First-principles data

| formula | symmetry | system | method | theoretical energy band gap [eV] |
|---|---|---|---|---|
| Sc4GeSe3 | P2/c | -2% biaxial strain in the (001) plane | r²SCAN | 0.00 |
| orthorhombic Cd2HgZnSeTe3 | Pmm2 | - | PBEsol | 0.19 |